[PET-OMAD-S (machine-learned potential)] Ta2AlC MAX phase [P6_3/mmc] (remark: without LO-TO splitting): highest zone-center phonon frequency = 693 cm-1
[HSE12s+SOC] Ba2CoAgC [P4/mmm], at 3 GPa (remark: doubtful: the cells may be in different spin or electronic states, so their differences needn't come from the stated change): density of states within about 0.2 eV of the Fermi level = 0.524 states/eV per atom
[TM] Au5AgSi [P4/mmm] (remark: doubtful: it includes the strain energy of another functional's geometry): formation energy = -0.03 eV/atom
[HSE] monoclinic InTaTe4 [P2/c]: density of states within about 0.4 eV of the Fermi level = 0.250 states/eV per atom
[r²SCAN] orthorhombic ZrVAs [Fmmm]: density = 7.223 g/cm³, mean distance to the nearest neighbour = 2.642 Å, mean distance from V to its 8 nearest neighbours = 2.626 Å
[OFR2] orthorhombic ordered Sn0.25Si0.75 [Pmmn], -0.75% equibiaxial strain in (010): volume = 22.9 Å³/atom
[MGGAC] Ca4As2HBr [R-3m]: mean electron effective mass = 0.63 m_e
[HSE] Ba3MoO6 [C2/m], +1.5% biaxial strain in the (001) plane, other dimensions held: calculated band gap = 3.36 eV